Simulation summary

cubic InP (space group F-43m), selenium–phosphorus complex (Se_P–P_In) | r2SCAN | (2+/+) defect level above the top of the valence band 0.05 eV
InPd5P (space group P4/mmm), (001) slab, PdIn termination above 2 Pd | r2SCAN | workfunction 4.42 eV
CrYO4F (space group C2/m), (001) slab, O termination above Cr, from the bulk band edges | r2SCAN | electron affinity (EA) 6.02 eV
Ga2O3, Sn migration by the interstitial mechanism, β-phase, charge +2 | r2SCAN (remark: this method missed its lab check) | migration energy Em parallel to [0 1 0] 1.14 eV
YAlO3 (space group Pnma), (110) surface, ending in O over half a plane of O and Y | r2SCAN | energy of occupied surface states above the valence band maximum 0.55 eV | energy separation of unfilled surface states below the conduction-band bottom 1.08 eV | direction-averaged surface stress (tensile positive) -0.1 N/m
PdK2Cl4 (space group P4/mmm), (100) slab, half a plane of K termination above 2 Cl, from the bulk band edges | r2SCAN+rVV10 | ionization potential 4.73 eV
AuAgBa4O6 (space group Cmcm), promethium-on-silver substitution | r2SCAN with HSE06 band edges | N_unpaired (excluding 4f, q = +2) 0.00 | N_unpaired (excluding 4f, q = +1) 1 | N_unpaired (excluding 4f, q = 0) 0.00
BaSO4 (space group Pnma), Sm on Ba's site | r2SCAN with HSE06 band edges (remark: 4f levels left out) | (+/-) defect level above the top of the valence band 4.97 eV | (+/-) defect level below the bottom of the conduction band 3.15 eV | (-/3-) defect level above the top of the valence band 5.95 eV | (-/3-) defect level below the bottom of the conduction band 2.17 eV
CrSbP2O8 (space group P21/m), (10-1) slab, O termination above 2 O, from the bulk band edges | HSE06 | electron affinity (EA) 3.99 eV
AgAlO2 (space group P63/mmc), interstitial Al | HSE06 | (3+/2+) defect level above the top of the valence band 0.65 eV | (3+/2+) defect level below the bottom of the conduction band 2.19 eV | (2+/+) defect level above the top of the valence band 1.12 eV | (2+/+) defect level below the bottom of the conduction band 1.72 eV
GeSe2O6 (space group Pa-3), interstitial hydrogen | r2SCAN with HSE06 band edges | ZPL energy for hole capture by the 0 charge state 3.37 eV | reorganization energy for hole capture by the q = 0 defect 1.67 eV | avg. phonon energy (h⁺ capture at q = 0) 56 meV | classical activation barrier to radiationless hole capture at a centre of charge 0 0.43 eV | emission peak energy for radiative hole capture in charge state 0 1.70 eV | free-to-bound emission linewidth at 300 K (hole capture in charge state 0) 0.81 eV
Ag2CuN4O12 (space group P-1), (001) slab, O (out of NO) termination above half a plane of O, N (out of NO), O, N (out of NO) and O, from the bulk band edges | r2SCAN | electron affinity (EA) 6.25 eV
hexagonal GaTe (space group P63/mmc), bromine-on-tellurium substitution, in the growth environment that most promotes this defect | r2SCAN+rVV10 with HSE06 band edges | defect formation enthalpy with the Fermi energy at midgap 1.09 eV
L12 CuNi3, (110) slab, half a plane of Ni termination above NiCu | r2SCAN | direction-averaged surface stress (tensile positive) 2.3 N/m
CdLiCsP2O7 (space group Pmc21), (110) slab, 2 Cs termination above O | r2SCAN | calculated surface band gap 3.74 eV
Ti3P-type La3Ge, (100) slab, La termination above Ge | r2SCAN | surface energy γ 0.83 J/m²
C (space group Fd-3m), C vacancy | HSE06 | defect magnetic moment μ in the q = +2 state 0 μ_B | defect magnetic moment μ in the q = +1 state 1 μ_B | defect magnetic moment μ in the q = -1 state 3 μ_B | defect magnetic moment μ in the q = -2 state 2 μ_B
CdHgSe2 (space group I-42d), (110) slab, CdHgSe2 termination above CdHgSe2 | r2SCAN+rVV10 | outward relaxation of surface Se atoms relative to the slab center 0.22 Å | outward relaxation of surface Cd atoms relative to the slab center -0.57 Å | outward relaxation of surface Hg atoms relative to the slab center -0.56 Å
La2SiO5 (space group C2/c), nitrogen-on-oxygen substitution, Wyckoff site 8f, x = 0.2, y = 0.44, z = 0.43 | r2SCAN with HSE06 band edges | N_unpaired (q = +1) 2 | N_unpaired (q = 0) 1 | N_unpaired (q = -1) 0.00
BiSbTe3 (space group P21/m), (100) slab, Te termination above SbTe | r2SCAN+rVV10 | direction-averaged surface stress (tensile positive) 0.0 N/m
AlGa7As8 (space group F-43m), oxygen-on-arsenic substitution, Wyckoff position 16e (0.38, 0.38, 0.38), at the chemical potential limit most favorable to the defect | r2SCAN with HSE06 band edges | formation energy (charge +1, Fermi level at VBM) 3.05 eV | formation energy (charge 0, Fermi level at VBM) 3.71 eV | formation energy (charge -1, Fermi level at VBM) 4.53 eV
CrTeSe4 (space group P2/m) | r2SCAN+rVV10 | energy cost of exfoliation per unit area (ΔE_exf) 20.3 meV Å⁻² | layer exfoliation energy (ΔE_exf) 83 meV atom⁻¹ | monolayer DOS at EF 0.22 per eV per atom | single-layer band overlap 0.22 eV | work function W of the 2D sheet 5.64 eV
NbAl3Ca3Si2O14 (space group P321), nitrogen-on-oxygen substitution, Wyckoff position 6g (0.09, 0.23, 0.76), chemical potential limit giving the lowest defect formation energy | r2SCAN with HSE06 band edges | formation energy (charge +3, Fermi level at VBM) -2.27 eV | formation energy (charge +2, Fermi level at VBM) -1.17 eV | formation energy (charge 0, Fermi level at VBM) 2.80 eV | formation energy (charge -1, Fermi level at VBM) 5.04 eV
MoW3Te2Se4S2 (space group P3m1), (0001) slab, Se termination above W, Se and Te | r2SCAN+rVV10 | workfunction 4.61 eV
Bi4As3S (space group Pm) | r2SCAN+rVV10 | ΔHf -0.06 eV/atom
IrRu3O8 (space group Immm), dilute limit of Cr doping | r2SCAN (remark: it replaces Ru; with a chemical potential of -1.38 eV for the replaced atom) | solution energy E_sol (elemental solute reference) -4.31 eV
ZnNiCaSi2 (space group I-4m2), (101) slab, half a plane of Ca termination above Ni and, on the other side, half a plane of Ca termination above Zn | r2SCAN | surface energy averaged over both terminations 1.30 J/m² | mean surface stress (fxx + fyy)/2 (tension positive) 0.6 N/m
Ag3SbSe2S2 (space group C2), selenium on the sulfur site, in the growth environment that most promotes this defect | r2SCAN+rVV10 with HSE06 band edges | defect formation enthalpy with the Fermi energy at midgap -0.01 eV
rutile TiO2, interstitial hydrogen | HSE06 (remark: further charges may be stable) | ZPL energy for hole capture by the 0 charge state 3.13 eV | reorganization energy for hole capture by the q = 0 defect 0.78 eV | avg. phonon energy (h⁺ capture at q = 0) 82 meV | lower bound on the HR factor for hole capture at charge 0 9.5 | classical activation barrier to radiationless hole capture at a centre of charge 0 1.78 eV | emission peak energy for radiative hole capture in charge state 0 2.35 eV
InBiS3 (space group Pnma), bismuth on the indium site | r2SCAN+rVV10 with HSE06 band edges (remark: further charges may be stable) | (2+/+) defect level above the top of the valence band 0.35 eV | (2+/+) defect level below the bottom of the conduction band 1.82 eV | (+/0) defect level above the top of the valence band 0.59 eV | (+/0) defect level below the bottom of the conduction band 1.58 eV
CaO2 (space group I4/mmm), (001) slab, O termination above Ca | r2SCAN | direction-averaged surface stress (tensile positive) 1.0 N/m
Nb2.5Ti2.5Te4 (space group I4/m), random solid solution | r2SCAN | ΔHf -0.63 eV/atom